Calculated properties

formula, case, functional, remark, segregation energy from a substitutional site in bulk MoSi2 (negative if bound) (most stable site) [eV]
"Si-site Al at the commensurate tetragonal MoSi2(110)/TiN(111) heterointerface, N-terminated on the TiN side", "1 solute per 0.71 nm², 4:9 surface unit cell match, twist angle 0.1°, TiN strain 0.9% and 0.6%", GGA-PBEsol, "not checked against measurements; an idealized interface, with no sites tried inside the TiN", -0.69